First-principles data

When the (1 0 0) surface of NbRbCs$_{2}$OF$_{5}$ [I4mm] (9.9 Å thick film) is calculated with hybrid DFT (HSE06) (remark: doubtful: the average over energy may be far from the value at the Fermi level itself, and can even change the other way), the density of electronic states g(E) within roughly 0.2 eV on either side of the Fermi level is 0.554 states/eV per atom. We ran HISS on the (010) surface of Li2S [Pnma] (5.6 Å film) and found that its calculated minimum vertical band gap is 4.418 eV.